| Compound | Symmetry | Case | Method | Remark | Calculated electronic band gap [eV] | measured |
|---|---|---|---|---|---|---|
| CuInSi2O6 | R32 | - | HSE06 | doubtful | 1.47 | - |
| La₃Si₂N₃O₄ | I4̄m2 | - | HSE06 | - | 2.27 | - |
| cubic Sr2Si | Fm-3m | -0.8% biaxial strain in the (001) plane | r²SCAN | - | 0.47 | - |
| BN | F-43m | +1% biaxial strain in the (111) plane, other dimensions held | DD-RSH-CAM | - | 6.62 | unstrained BN (cubic, F-43m): band gap = 6.4 eV |
| Cu₂Ga₂Se₃Te | C2 | strained +3.6% in shear between [100] and [010] | r²SCAN | - | 0.52 | - |
| iron(III) tantalate | F222 | - | rev-vdW-DF2 | - | 0.95 | - |
| BaIn₄GeSi₂ | P4/mmm | - | HSE06 | - | 0.00 | - |
| Zn2InAl3O8 | R-3m | - | evGW0@r2SCAN | - | 5.32 | - |